* ligand exchange between Ti(CH3)Cl3 and SiH3N(CH3)2 to give Ti(N(CH3)2)(CH3)Cl2 and SiH3Cl in the gas phase: transition-state theory with Eckart tunneling on ωB97M-V//ωB97X-D3(BJ) (remark: not checked against measurements) log10 P_rxn (per collision, T = 100 °C, high-pressure limit) -11.7, log10 P_rxn (per collision, T = 200 °C, high-pressure limit) -10.7, log10 P_rxn (per collision, T = 300 °C, high-pressure limit) -10.0, log10 P_rxn (per collision, T = 400 °C, high-pressure limit) -9.5